Calculated properties

Within optB86b-vdW, PdAg in Fddd is found to have a V/N of 15.9 Å^3/atom.
Within PBEsol+DMFT, Hf$_{2}$TiS$_{2}$Se$_{4}$ in C2/m, #12 is found to have a largest paramagnetic-state d-shell local moment at long times of 0.015 Bohr magnetons and a largest instantaneous d-shell moment m$_{inst}$ of 1.445 Bohr magnetons.
Nb$_{4}$B$_{2}$SnS in P$\bar{6}$m2, #187 was studied in DFT-LDA, where its V/N equals 14.7 Å^3/atom.
NaHSe in P2$_{1}$/m, #11 was studied in AM05, where its calculated E$_{g}$ (direct) equals 2.401 eV.
Within AM05, NbNiPt in C2/c, #15 (+3% biaxial strain in the (001) plane) is found to have a D(E) averaged from about 0.2 eV below to about 0.2 eV above E$_{F}$ of 0.725 states/eV per atom.
Within DFT-LDA, YBiO$_{4}$ in C2/c, #15 is found to have a hole effective mass (harmonic mean over directions) of 2.867 m_0.
Within DFT (r2SCAN), Ba2RhTaO6 in Fm-3m (remark: without LO-TO splitting) is found to have a highest phonon wavenumber at q = 0 (without LO–TO splitting) of 805 1/cm.
Within HISS+SOC, ordered Mg$_{0.5}$Cd$_{0.25}$Hg$_{0.25}$Te in I$\bar{4}$, #82 is found to have an electron band mass of 0.15 m_0.